Computed values

Crystal; Space group; System; Method; Tensile surface stress averaged over directions [N/m]
Tb2Mo3Si4; P21/c, No. 14; (001) surface, top layer half a plane of Mo, then Tb; r²SCAN; 2.2
MgRhTeO6; P-31c, No. 163; (0001) surface, top layer half a plane of Mg, then 3 O; r²SCAN; -3.2
VOs; Pm-3m, No. 221; (111) surface, top layer half a plane of Os, then V; r²SCAN; 1.9
BaSrGa2Si2; P-3m1, No. 164; (10-10) surface, top layer half a plane of BaSr, then GaSi; r²SCAN; 1.4